DFT results

hydroxylated bixbyite In2O3(111) surface with a bridging OH density of 3.4 nm⁻², reaction O-H* + InCl3 → O-InCl2* + HCl (first ligand exchange), 1.78 nm² cell by r²SCAN+rVV10 => d(In-O) of the new bond, product 2.14 angstrom
amorphous InGaZnO4 with a surface OH density of 6.9 nm⁻², reaction O-H* + In(NMe2)3 → O-In(NMe2)2* + HNMe2 (first ligand exchange), 1.16 nm² cell by r²SCAN+rVV10 (remark: one patch of a glass that a learned potential made) => d(In–O) of the new bond in the product 2.17 angstrom
hydroxylated α-Al2O3(0001), with 15.3 bridging OH per nm², reaction O-H* + InMe2(dmp) → O-InMe(dmp)* + CH4 (first ligand exchange; dmp = 3-dimethylaminopropyl), 1.37 nm² cell by r²SCAN+rVV10 => d(In–O) of the new bond in the product 2.29 angstrom